Q: What does r2SCAN+rVV10 give for Fr2Ga2As2Se (C2/m, no. 12)?
A: The electron density of states mass is 0.69 m_e, the effective density of conduction states at 300 K is 1.4e+19 per cm³, the distance to the next conduction band is 1.24 eV, the hole mass is 0.62 m_e, the hole density of states mass is 1.1 m_e and the effective density of valence states at 300 K is 3e+19 per cm³.

Q: What does r²SCAN give for CaIn2F8 (C2/m, no. 12)?
A: The elastic constant (C44) is 17.8 GPa, the elastic constant (C55) is 44.5 GPa, the elastic constant (C66) is 26.0 GPa, the elastic constant (C15) is -28.6 GPa, the elastic constant (C25) is 13.1 GPa and the elastic constant (C35) is 11.2 GPa.

Task: estimate the r2SCAN+rVV10 shifted to the HSE06 gap result for C10H14CoN8O2 (C2/m).
Answer: refractive index at long wavelengths 1.62, electronic permittivity 2.61, refractive index at 589 nm 1.63, birefringence at long wavelengths 0.211, birefringence at 589 nm 0.227 and Abbe number 49

Task: estimate the r²SCAN result for Ca3Mg9Pd2 (Immm, no. 71).
Answer: field gradient Vzz (Pd) -5.75 ×10²¹ V/m², field gradient's asymmetry (Pd) 0.64, quadrupole coupling size (Pd) 91.7 MHz and highest NQR line (Pd) 25.7 MHz

Task: estimate the r2SCAN+rVV10 shifted to the HSE06 gap result for IrSeBr (P3m1, no. 156).
Answer: refractive index at long wavelengths 3.00, electronic permittivity 9.02, refractive index at 589 nm 3.50, birefringence at long wavelengths 0.482, birefringence at 589 nm 0.537 and onset of direct absorption at 1 per μm 2.31 eV

Q: What does r²SCAN give for Mg2Co3P (R-3m)?
A: The permittivity at 633 nm (ε1) is -8.5 and the permittivity at 633 nm (ε2) is 23.

Q: What does r2SCAN shifted to the HSE06 gap with spin–orbit coupling give for Na2Pb3S4 (C2/m, no. 12)?
A: The calculated onset above band gap is 0.03 eV, the onset of direct absorption at 10 per μm is 2.24 eV, the direct absorption at 589 nm is 6.9 per μm and the efficiency of an ideal solar cell 0.5 μm thick by direct absorption is 25.3 %.

Q: What does r²SCAN give for Pd3In2 (P63/mmc, no. 194)?
A: The field gradient Vzz (Pd) is -7.11 ×10²¹ V/m², the field gradient's asymmetry (Pd) is 0.59, the quadrupole coupling size (Pd) is 113 MHz and the highest NQR line (Pd) is 32.1 MHz.